Formula  System  Method  Remark  Shortest bond length O-Hf [Å]  Longest bond length O-Hf [Å]  Bond length O-C (to the adsorbate) [Å]
hydroxyl-covered monoclinic HfO2(-111) with OH densities of 2.3 nm⁻² (terminal) and 2.3 nm⁻² (bridging)  surface O atom (bonded to 2 Hf, and to C of the adsorbate; 0.9 Å below the adsorbate-free surface's top heavy atom) beside intact adsorbed butanal, θ = 0.76 nm⁻²  r2SCAN+rVV10  a bond of the surface opens  2.14  2.16  1.46